| Formula | Functional | Remark | Electronic reaction energy [eV] | Reaction free energy with each gas at 1 bar (200 °C) [eV] | Reaction free energy with each gas at 1 bar (300 °C) [eV] | Reaction free energy with each gas at 1 bar (400 °C) [eV] |
|---|---|---|---|---|---|---|
| the reaction TiCpCl3(g) + 4 Al(CH3)3(g) + 13/2 H2(g) → Al3Ti(s) + AlCl3(g) + CpH(g) + 12 CH4(g) | rev-vdW-DF2 | this method missed its lab check, putting depositions too far uphill | -7.79 | -7.15 | -7.23 | -7.26 |